[MACE-MPA-0 (machine-learned potential)] ordered Ge0.5Si0.5O2 (space group P-421m, #113), (100) biaxial strain, ε = +1.6%: energy relative to the unstrained cell = 6.736 meV/atom, mean in-plane stress, positive in tension = 7.545 GPa
[r2SCAN] Ru2Cr (space group C2/m, #12), (001) biaxial strain, ε = +2.4% (remark: doubtful): energy relative to the unstrained cell = 23.50 meV/atom
[r2SCAN] HfGeSi2O8 (space group P3), +1.6% biaxial strain in the (0001) plane, other dimensions held: energy relative to the unstrained cell = 0.769 meV/atom, mean in-plane stress, positive in tension = 0.720 GPa
[PBEsol] Ag3CuLaSi2 (space group Amm2, #38), (001) biaxial strain, ε = +1.5% (remark: doubtful): energy relative to the unstrained cell = 2.685 meV/atom
[r2SCAN] Mo5Ta3 (space group Imm2, #44), (100)-plane biaxial strain: +2%, cell clamped out of plane (remark: doubtful: two programs disagree under PBEsol): energy relative to the unstrained cell = 22.89 meV/atom
[GFN1-xTB (tight binding)] ordered Ge0.875Si0.125 (space group Cm, #8), +2.25% [100] uniaxial strain: energy relative to the unstrained cell = 3.663 meV/atom, uniaxial stress, positive in tension = 2.104 GPa
[r2SCAN] AlIn3Sc2N6 (space group P3m1, #156), (0001)-plane biaxial strain: +3.6%, cell clamped out of plane: energy relative to the unstrained cell = 43.36 meV/atom, mean in-plane stress, positive in tension = 15.84 GPa
[PET-OMat-S (machine-learned potential)] Ga6NP5 (space group P3m1, #156), (0001) biaxial strain, ε = +1%: energy relative to the unstrained cell = 2.153 meV/atom, mean in-plane stress, positive in tension = 1.744 GPa
[HSE06] RuTiSi (space group Pnma, #62), under uniaxial strain of +2% in the [010] direction, other dimensions fixed: energy relative to the unstrained cell = 5.858 meV/atom, uniaxial stress, positive in tension = 6.496 GPa
[SevenNet-l3i5 (machine-learned potential)] NiHfSi3 (space group P2/m, #10), (100)-plane biaxial strain: +1.6%, cell clamped out of plane: energy relative to the unstrained cell = 7.776 meV/atom, mean in-plane stress, positive in tension = 5.082 GPa
[r2SCAN] Sc5GaN6 (space group C2/m), +3% biaxial strain in the (001) plane, other dimensions held (remark: doubtful: two programs disagree under PBEsol): energy relative to the unstrained cell = 30.97 meV/atom
[PET-OMAD-S (machine-learned potential)] Ga4In3P6As (space group R3m, #160), (0001)-plane biaxial strain: +3%, cell clamped out of plane: energy relative to the unstrained cell = 19.63 meV/atom, mean in-plane stress, positive in tension = 4.345 GPa